(110) VPt4 surface in I4/m, 8.7 Å slab; HSE06; density of states N(E) averaged over approximately EF ± 0.2 eV: 0.763 states/eV per atom
(100) Au3Al2 surface in Pnma, 11.9 Å slab; BLYP; density of states N(E) averaged over approximately EF ± 0.2 eV: 0.328 states/eV per atom
(110) Ni5As surface in C2/m, 8.1 Å slab; r2SCAN; density of states N(E) averaged over approximately EF ± 0.2 eV: 1.440 states/eV per atom
(010) Sc2Mn2Ga2C surface in C2/m, 4.9 Å slab; r2SCAN; density of states N(E) averaged over approximately EF ± 0.2 eV: 0.559 states/eV per atom; spin polarisation near the Fermi level: 3.39 %; maximum local spin moment: 3.333 μ_B
(110) MnFe2Co surface in Pmm2, 5.7 Å slab; r2SCAN; density of states N(E) averaged over approximately EF ± 0.2 eV: 0.571 states/eV per atom; maximum local spin moment: 3.949 μ_B
(110) TaRh2Ga surface in P4/mmm, 4.1 Å slab; HSE03+SOC; density of states N(E) averaged over approximately EF ± 0.2 eV: 0.611 states/eV per atom
MgZrCo in Cmcm; HSE06; density of states N(E) averaged over approximately EF ± 0.2 eV: 0.452 states/eV per atom
(0001) Ti2W3 surface in R-3m, 9.1 Å slab; PBEsol; density of states N(E) averaged over approximately EF ± 0.2 eV: 1.272 states/eV per atom
(100) BaZn2Bi2 surface in I4/mmm, 10.0 Å slab; HSE06; density of states N(E) averaged over approximately EF ± 0.2 eV: 0.155 states/eV per atom
(110) ScPdNiGa surface in F-43m, 10.9 Å slab; r²SCAN-L; density of states N(E) averaged over approximately EF ± 0.2 eV: 0.631 states/eV per atom
(100) Hf2ZrNbN4 surface in I-4m2, 4.5 Å slab; r2SCAN; density of states N(E) averaged over approximately EF ± 0.2 eV: 0.447 states/eV per atom
(10-10) Y2Ir3Ga surface in P6_3/mmc, 14.2 Å slab; HSE06; density of states N(E) averaged over approximately EF ± 0.2 eV: 0.465 states/eV per atom
ZrTiSe2Te2 in P2/m, 2D sheet, 2L; rVV10; density of states N(E) averaged over approximately EF ± 0.2 eV: 0.300 states/eV per atom
(010) In5Se surface in Cm, 3.8 Å slab; SOGGA (remark: doubtful: the cells may differ in a second way, such as a distortion that only some of them made, so their differences needn't come from the stated change); density of states N(E) averaged over approximately EF ± 0.2 eV: 0.615 states/eV per atom
(100) SrMgHfPt2 surface in I-4m2, 8.7 Å slab; HISS+SOC; density of states N(E) averaged over approximately EF ± 0.2 eV: 0.536 states/eV per atom
FeCo4 in I4/m; LDA; density of states N(E) averaged over approximately EF ± 0.2 eV: 1.055 states/eV per atom; spin polarisation near the Fermi level: -74.19 %; maximum local spin moment: 2.749 μ_B